Simulation summary

Crystal & Symmetry & Theory & Result \\
\hline
HfNi4Cu & F-43m & r2SCAN meta-GGA & DOS(EF) 0.59 per eV per atom \\
L12 YPt3 & Pm-3m & r2SCAN meta-GGA & wavelength of the dip in reflectivity 720 nm; reflectance at the dip 45 % \\